[r²SCAN+rVV10] clean TiN(100) surface, tetrakis(dimethylamido)zirconium adsorbed on a full inhibitor layer of bis(dimethylamino)dimethylsilane (bound by SiMe2(NMe2)2 → SiC4H12N* + C2H6N*; 1.1 per nm²), less one molecule per cell,, lateral cell area: 1.78 nm² (remark: its electronic state is in doubt): d_min(N_molecule–Ti_surface) = 2.28 Å, d_min(Zr_molecule–N_surface) = 2.33 Å, precursor Zr height above the top non-hydrogen atom of the undisturbed layer = -0.5 Å, net Bader charge of the adsorbed molecule = -0.28 e